Simulation summary

Co9Sc2Zr (R-3m, rhombohedral) | r²SCAN | average Sc Bader charge: 1.49 e | average Zr Bader charge: 1.60 e | average Co Bader charge: -0.51 e
rutile F2Zn (P42/mnm, tetragonal) | GW (G0W0 from r2SCAN) | calculated band gap Eg: 8.0 eV; vs measured: band gap = 7.0 eV
hexagonal GaMnPt | r²SCAN | spectral extent of optical hyperbolicity: 0.00 eV | average interband ε₂ between 800 and 2500 nm: 17
Ti3RhC (Cmcm) | r²SCAN | optical absorption per unit volume of a small spherical particle in water between 400 and 700 nm: 13 μm²/μm³ | optical absorption per unit volume of a small spherical particle in water between 700 and 1350 nm: 4.4 μm²/μm³